Calculated properties

When H loss from adsorbed CH₃CH₂I to give CH₂CH₂I* and H* on Rh(111) after preadsorption of 1.9 C5H5 per nm² (surface cell area 1.57 nm²) is calculated with harmonic transition-state theory on rev-vdW-DF2 (remark: this method missed its lab check on clean surfaces' barriers; only an estimate, as no saddle converged; further bonds break past the saddle), the log₁₀ of the forward rate constant k_f (s⁻¹) at 200 °C is 5.7, the log₁₀ of the forward rate constant k_f (s⁻¹) at 300 °C is 6.9 and the log₁₀ of the forward rate constant k_f (s⁻¹) at 400 °C is 7.7.